2H-SiC (P63mc), (10-10) surface, 8.0 Å film, hydrogen-capped | DFT (PBE) (remark: doubtful: it includes the strain energy of another functional's geometry) | surface energy referenced to the bulk and molecular H2 -0.069 J m⁻²
diamond-cubic Ge (Fd-3m), (001) surface, 4.3 Å film, hydrogen-capped | DFT (LDA) (remark: doubtful: it includes the strain energy of another functional's geometry) | surface energy referenced to the bulk and molecular H2 0.354 J m⁻²
GeSi (1 0 0) (#53), d_slab = 6.0 Å, hydrogen termination | DFT (PBE) | surface energy referenced to the bulk and molecular H2 0.225 J m⁻²